Computed values

## Ba2Bi2O7 (space group C2/m)
HSE results
calculated E_g: 2.6 eV

## CaLaIrPt (space group No. 38)
HSE results
calculated E_g: 0.0 eV

## Sc2CuAgO4 (space group C2/m), at 4.5 GPa
HSE results
calculated E_g: 3.7 eV

## V3WC4 (space group No. 123)
HSEsol results
calculated E_g: 0.0 eV